Computed values

Task: estimate the DFT-PBE result for NiAgCu2 (space group P4/mmm).
Answer: unit cell dimension a 3.783 Å, c-axis lattice parameter 3.667 Å, volumetric mass density 9.292 g cm⁻³ and mean NN distance 2.634 Å